{"compound": "Mg2PI", "space_group": "R3m", "method": "DFT (PBEsol)", "static relative permittivity": 22.9}
{"compound": "YAlC", "space_group": "Cmcm", "method": "WC", "calculated E_gap [eV]": 0.00}
{"compound": "Cr2Pt4NiPd", "space_group": "I4/mmm", "method": "MS1", "remark": "doubtful: it includes the strain energy of another functional's geometry", "ΔEf [eV atom⁻¹]": -0.29}
{"compound": "tetragonal SbAlO2S", "space_group": "P4mm", "method": "DFT-LDA", "remark": "without LO-TO splitting", "highest optical phonon frequency at Γ [cm-1]": 612}
{"compound": "Ca3SbBr3", "space_group": "Pm-3m", "method": "DFT (PBEsol)", "hole effective mass mh* harmonically averaged over directions [m_0]": 0.305, "Hill shear modulus [GPa]": 20.71, "VRH Young's modulus [GPa]": 51.39, "C11 [GPa]": 79.40, "C12 [GPa]": 9.82}
{"compound": "rhombohedral NaBiTe2", "space_group": "R-3m", "method": "PBE0", "calculated E_gap [eV]": 2.11}
{"compound": "orthorhombic Rb3Cu2I5", "space_group": "Immm", "method": "MACE-MPA-0 (machine-learned potential)", "average volume per atom [Å^3/atom]": 38.7}
{"compound": "orthorhombic CaMg2CdO4", "space_group": "Cmmm", "system": "under biaxial strain of -1.5% in the (001) plane", "method": "DD-RSH-CAM", "calculated smallest direct gap [eV]": 6.087}